Computed values

## AgGeF5 (C2/c, no. 15)
r²SCAN results
m* of holes at 19° from the normal to (001): 32 m_0
hole mass 19° off the a-axis: 47 m_0

## C11H13CuN5O4 (P-1, no. 2)
HSE results
magnitude of the largest Cu magnetic moment within atomic spheres: 0.76 μ_B

## Ca4HgCl8 (C2/m)
r2SCAN+rVV10 results
electron band mass: 1.40 m_0

## Na3Sr2MoO6 (C2/m, no. 12)
r2SCAN+U results
per-atom electron population of the occupied Mo(4d) states: 3.5
band center ε_4d − E_VBM of occupied Mo states: -4.66 eV
per-atom electron population of the occupied O(2p) states: 5.2
band center ε_2p − E_VBM of occupied O states: -3.18 eV

## BiGaCr2S6 (P21/m)
r²SCAN results
mean Bader charge on bismuth atoms: 1.35 e
mean Bader charge on gallium atoms: 1.32 e
mean Bader charge on chromium atoms: 1.42 e
mean Bader charge on sulfur atoms: -0.92 e

## K3Ce2ZrS6 (C2/m, no. 12)
r2SCAN+rVV10 results
shortest Zr–S distance: 2.66 Å
shortest Ce–S distance: 2.85 Å
shortest K–S distance: 3.12 Å

## NaAcMo2O8 (I-4, no. 82)
r²SCAN results
in-plane electron effective mass m*ab: 1.8 m_0
c-axis electron effective mass: 26 m_0

## Ba2SeS (Pmmn)
r2SCAN+rVV10 results
E_hull: 5 meV per atom
cohesive energy per atom: 4.97 eV per atom
D_calc: 4.66 g/cm³

## CrSn3Se6 (R3, no. 146)
r2SCAN+rVV10 results
bulk resistivity times mean free path along the axis where the product is largest: 118 ×10⁻¹⁶ Ω m²
transport spin polarization Pt: -9 %

## TiSnSe3 (P21/m, no. 11)
r2SCAN+rVV10 results
absorptive part of the interband relative permittivity at 0.5 eV: 6.8
absorptive part of the interband relative permittivity at 0.75 eV: 17
absorptive part of the interband relative permittivity at 1 eV: 18
absorptive part of the interband relative permittivity at 1.25 eV: 17
absorptive part of the interband relative permittivity at 1.5 eV: 13
absorptive part of the interband relative permittivity at 2 eV: 7.0

## YMgRhAu (F-43m, no. 216)
r²SCAN results
atomic volume: 19.0 Å^3/atom

## MgAgZnAl (F-43m, no. 216)
r²SCAN results
D(EF): 0.28 per eV per atom

## SrBiAuTe3 (P21/m, no. 11)
r2SCAN+rVV10 results
mean Bader charge on strontium atoms: 1.48 e
mean Bader charge on bismuth atoms: 0.89 e
mean Bader charge on gold atoms: -0.33 e
mean Bader charge on tellurium atoms: -0.68 e

## GdWN3 (P21/m, no. 11)
r²SCAN results
elastic tensor component C11: 181 GPa
elastic tensor component C12: 97.7 GPa
elastic tensor component C13: 91.6 GPa
elastic tensor component C22: 264 GPa
elastic tensor component C23: 118 GPa
elastic tensor component C33: 178 GPa

## KOsONCl5 (P21/m, no. 11)
r2SCAN+rVV10 results
atomic volume: 23.9 Å^3/atom

## CrGeMoO6 (P42nm, no. 102)
HSE results
magnitude of the largest Cr magnetic moment within atomic spheres: 2.43 μ_B
magnitude of the largest Mo magnetic moment within atomic spheres: 0.56 μ_B

## Hg3S2ICl (C2/m)
r2SCAN+rVV10 results
ΔHf: -0.41 eV per atom

## CsReO4 (Pnma, no. 62)
HSE results
calculated bandgap energy: 6.02 eV

## HfRuIrZn (F-43m, no. 216)
r²SCAN results
shortest Hf–Ir distance: 2.71 Å
shortest Hf–Ru distance: 2.71 Å
shortest Ru–Zn distance: 2.71 Å

## K2RhPu3O12 (P1, no. 1)
r2SCAN+U results
Rh magnetic moment: -0.18 μ_B

## LaRh2P2 (I4/mmm, no. 139)
r²SCAN results
shortest Rh–P distance: 2.34 Å
shortest La–P distance: 3.15 Å

## Ca2Pd3CuAs4 (P-4m2)
r²SCAN results
absorptive part of the interband relative permittivity at 3 eV: 8.3
absorptive part of the interband relative permittivity at 5 eV: 7.1

## Ag2PuF6 (Immm, no. 71)
HSE results
calculated bandgap energy: 2.66 eV

## Na2InAcF8 (P2/m, no. 10)
r²SCAN results
per-atom electron population of the occupied Ac(5f) states: 0.4
band center ε_5f − E_VBM of occupied Ac states: -1.74 eV
per-atom electron population of the occupied F(2p) states: 5.6
band center ε_2p − E_VBM of occupied F states: -1.49 eV

## Sn2Se3 (Pnma, no. 62)
r2SCAN+rVV10 results
mean Bader atomic volume of tin: 21.6 Å³
mean Bader atomic volume of selenium: 30.5 Å³

## Ni4RuPt3 (C2/m, no. 12)
r²SCAN results
modulus of rigidity: 91.5 GPa
Young's modulus of elasticity: 242 GPa
Poisson's ratio ν: 0.32
D_calc: 14.7 g/cm³
bulk modulus B: 224 GPa
universal anisotropic index: 0.70

## TiV6Mo5 (Cmmm, no. 65)
r²SCAN results
saturation magnetisation μ_0M_s: 0.11 T
spin polarization ratio at the Fermi level: -11 %

## V6Mo5Al (Immm, no. 71)
r²SCAN results
elastic tensor component C11: 325 GPa
elastic tensor component C12: 151 GPa
elastic tensor component C13: 190 GPa
elastic tensor component C22: 366 GPa
elastic tensor component C23: 149 GPa
elastic tensor component C33: 317 GPa

## SrLa2YFe (P4/mmm, no. 123)
r²SCAN results
number of electrons outside the atoms per formula unit: 0.05

## AgIrI4 (C2/m, no. 12)
r2SCAN+rVV10 shifted to the HSE06 gap results
static refractive index n(0): 2.72
clamped-ion dielectric permittivity ε(∞): 7.41
refractive index at 589 nm: 3.37
Δn(λ → ∞): 0.078
optical birefringence at 589 nm: 0.609
direct optical absorption onset E_onset at 1 μm⁻¹: 1.93 eV

## La2Pd4Al5 (Fmmm, no. 69)
r²SCAN results
lanthanum 5d density of states at the Fermi energy per eV per lanthanum atom: 0.56
lanthanum 4f density of states at the Fermi energy per eV per lanthanum atom: 0.064
palladium 4d density of states at the Fermi energy per eV per palladium atom: 0.14
aluminum 3p density of states at the Fermi energy per eV per aluminum atom: 0.35

## CaGeP (P4/nmm)
r²SCAN results
atomic volume: 22.8 Å^3/atom